rhombohedral Cd2 Ge1 O6 Ti1 in R3, under biaxial strain of +2% in the (0001) plane; DFT-PBE; lattice parameter along the a axis: 5.365 angstrom; lattice constant c: 14.84 angstrom; density: 5.946 g/cc; ⟨d_NN⟩: 1.993 angstrom; shortest Ti nearest-neighbour distance: 1.939 angstrom; distance from Ti to its farthest first-shell neighbor: 2.091 angstrom